{"formula": "PSi", "sg": "P6₃/mmc, No. 194", "xc": "r²SCAN+rVV10", "density [g cm⁻³]": 2.38, "E_coh [eV/atom]": 4.35, "lab value": "PSi (Cmc21): density 2.4 g/cm³ (powder)"}
{"formula": "tetragonal RuTa", "xc": "DFT-PBE", "modulus of elasticity in shear [GPa]": 73, "Young modulus [GPa]": 200, "lab value": "Young's modulus 250 GPa (L1_0)"}
{"formula": "CsGeIO₆", "sg": "P312, No. 149", "xc": "DFT-PBE", "heat of formation [eV/atom]": -1.0}
{"formula": "Se₄ThZn₂", "sg": "Cccm, No. 66", "xc": "r²SCAN+rVV10", "computed bandgap [eV]": 1.8}
{"formula": "Li3Y3NiSi2", "sg": "P-62m", "xc": "DFT-r2SCAN", "density [g cm⁻³]": 3.73, "E_coh [eV/atom]": 3.88}
{"formula": "CsK₂Lu₃O₆", "sg": "P3̄m1, No. 164", "xc": "DFT-HSE06", "net magnetization [μ_B/atom]": 0.0}
{"formula": "EuRh₂Sb", "sg": "Cmcm, No. 63", "xc": "DFT-r2SCAN", "atomic volume [Å^3/atom]": 20}
{"formula": "AsCoGe", "sg": "Pmn2₁, No. 31", "xc": "DFT-r2SCAN", "density [g cm⁻³]": 7.60, "signed distance to the hull of all other phases (positive above) [meV/atom]": 70, "E_coh [eV/atom]": 3.93, "total density of states (TDOS) at EF [per eV per atom]": 0.30}
{"formula": "Nb₅Sn₂V", "sg": "P4̄m2, No. 115", "case": "spin-paired calculation", "xc": "DFT-PBE", "bulk modulus B0 [GPa]": 162}
{"formula": "PbGeTe3", "sg": "R-3", "xc": "r²SCAN+rVV10", "exfoliation energy per unit area [meV Å⁻²]": 22.3}
{"formula": "CoH₃Yb", "sg": "Pm3̄m, No. 221", "xc": "DFT-r2SCAN", "heat of formation [eV/atom]": -0.5}
{"formula": "AgGdMg₈", "sg": "C2/m, No. 12", "xc": "DFT-r2SCAN", "heat of formation [eV/atom]": -0.1}
{"formula": "B₆HfTi₂", "sg": "P6/mmm, No. 191", "xc": "DFT-r2SCAN", "heat of formation [eV/atom]": -1.1}
{"formula": "Li₃O₄Ta", "sg": "P6₃mc, No. 186", "xc": "DFT-HSE06", "net magnetization [μ_B/atom]": 0.0}
{"formula": "Be₂H₅Li", "sg": "Pmc2₁, No. 26", "xc": "DFT-PBE", "density [g cm⁻³]": 0.65, "signed distance to the hull of all other phases (positive above) [meV/atom]": 51, "E_coh [eV/atom]": 2.67}
{"formula": "F₄NaY", "sg": "P4/mmm, No. 123", "xc": "DFT-r2SCAN", "atomic volume [Å^3/atom]": 13}
{"formula": "MgV3(BO3)2(CO3)2", "sg": "P-1", "xc": "DFT-r2SCAN", "atomic volume [Å^3/atom]": 9}
{"formula": "NiRuTaTe₂", "sg": "P1̄, No. 2", "xc": "r²SCAN+rVV10", "heat of formation [eV/atom]": -0.3}
{"formula": "B₂O₆SiTl₂", "sg": "R3̄m, No. 166", "xc": "DFT-r2SCAN", "atomic volume [Å^3/atom]": 13}
{"formula": "cubic Ag₂O", "xc": "DFT-PBE", "density [g cm⁻³]": 6.91, "signed distance to the hull of all other phases (positive above) [meV/atom]": -24, "E_coh [eV/atom]": 2.82, "total density of states (TDOS) at EF [per eV per atom]": 0.04, "lab value": "density 7.1 g/cm³ (293 to 298 K), cohesive energy 2.92 eV per atom (heats of formation)"}
{"formula": "CuK₂Se₃Y", "sg": "P2₁/m, No. 11", "xc": "DFT-HSE06", "computed bandgap [eV]": 0.6}
{"formula": "Bi₂GeO₅", "sg": "Cmc2₁, No. 36", "xc": "DFT-r2SCAN", "density [g cm⁻³]": 8.08, "signed distance to the hull of all other phases (positive above) [meV/atom]": 8, "E_coh [eV/atom]": 4.36}
{"formula": "AuInTe2", "sg": "Ibam", "case": "start: HSE06", "xc": "G0W0 from HSE06", "min. Eg^dir (G0W0, HSE06 start) [eV]": 1.64, "minimum direct gap minus fundamental gap (G0W0 on HSE06) [eV]": 0.00}
{"formula": "AgCsF₃", "sg": "I4/mcm, No. 140", "xc": "PBEsol+DMFT at 600 K, paramagnetic", "largest equal-time local moment along one axis in DMFT [μ_B]": 0.93, "DMFT persistent local moment [μ_B]": 0.8}
{"formula": "As₂AuCuSr₂", "sg": "Pmma, No. 51", "xc": "r²SCAN+rVV10", "net magnetization [μ_B/atom]": 0.0}
{"formula": "elpasolite AlF₆K₂Li", "xc": "r²SCAN, fully quasi-harmonic", "mean linear thermal expansion coefficient at 300 K within the full quasi-harmonic approximation (r2SCAN) [ppm/°C]": 41.4}
{"formula": "Au₄CsRb₃", "sg": "Pm3̄m, No. 221", "xc": "DFT-PBE", "density [g cm⁻³]": 5.21, "signed distance to the hull of all other phases (positive above) [meV/atom]": 14, "E_coh [eV/atom]": 2.17}
{"formula": "AsBeRu₄Ta₂", "sg": "P4/mmm, No. 123", "xc": "DFT-r2SCAN", "maximum atomic magnetic moment μ_max [μ_B]": 0.15, "μ_0M_s [T]": 0.06, "abs((N_↑ − N_↓)/(N_↑ + N_↓)) at EF [%]": 28, "energy of the lowest non-ferromagnetic order relative to the ferromagnetic state [meV per magnetic atom]": 0.0}
{"formula": "ClTe₂", "sg": "C2/m, No. 12", "xc": "HSEsol", "computed smallest valence-to-conduction band separation at the same k-point [eV]": 1.42, "computed band gap including spin-orbit coupling [eV]": 1.13, "density [g cm⁻³]": 5.02, "signed distance to the hull of all other phases (positive above) [meV/atom]": 39, "lab value": "ClTe2 (Pnma): density 5.08 g/cm³ (single crystal, X-ray density, X-ray diffraction)"}
{"formula": "BaF₄V", "sg": "Cmc2₁, No. 36", "xc": "DFT-r2SCAN", "density [g cm⁻³]": 4.75, "signed distance to the hull of all other phases (positive above) [meV/atom]": 0, "E_coh [eV/atom]": 5.33}
{"formula": "PbF3", "sg": "Cmme", "xc": "r²SCAN+rVV10", "heat of formation [eV/atom]": -2.3}
{"formula": "CaAlF5", "sg": "C2221", "xc": "DFT-PBE", "net magnetization [μ_B/atom]": 0.0}